Calculated properties

Within B3LYP-D4/C-PCM, the third transition state in the aqueous cleavage of the Ge-O bond of Ge(GeH3)(OH)2-OGeH3 (a cluster model of germanium's native oxide) by HF (3 further explicit waters, etchant at 1 mol/L, associative path; at this point: H transfer) is found to have a length of the Ge–O bond to the leaving group of 1.866 Å and an abs(ν_imag) of 540 1/cm.

Within B3LYP-D4/C-PCM, the second transition state in the aqueous cleavage of the Ge-O bond of GeH2(GeH3)-OH (a cluster model of germanium) by water (3 further explicit waters, in pure water, associative path; at this point: Ge-O breaks and 2 H transfers) is found to have a length of the Ge–O bond to the leaving group of 2.251 Å and an abs(ν_imag) of 410 1/cm.

the first intermediate in the aqueous cleavage of the Ge-O bond of GeF3-OSi(OH)3 (a cluster model of a silicate of Ge) by H3PO4 (3 further explicit waters, etchant at 1 mol/L, associative path; at this point: adduct) was studied in B3LYP-D4/C-PCM, where its length of the Ge–O bond to the leaving group equals 1.742 Å.

Within B3LYP-D4/C-PCM, the second transition state in the aqueous cleavage of the Ge-O bond of Ge(OH)F2-OSiH3 (a cluster model of SiGe's oxide) by H2O2 (keeping its O-O bond) (3 further explicit waters, etchant at 1 mol/L, associative path; at this point: H transfer) is found to have a length of the Ge–O bond to the leaving group of 1.788 Å and an abs(ν_imag) of 275 1/cm.